Computed values

Calculations on one Cs adatom on unsupported monolayer graphene bearing a divacancy in the 555-777 configuration (adatom at its binding site) with r²SCAN+rVV10 yield a net Bader charge of Cs of 0.89 e, a local magnetic moment on the Cs atom from Hirshfeld partitioning of 0.00 μ_B, a total spin magnetic moment of 0.0 μ_B and a distance of closest approach between Cs and C atoms of 3.24 angstrom.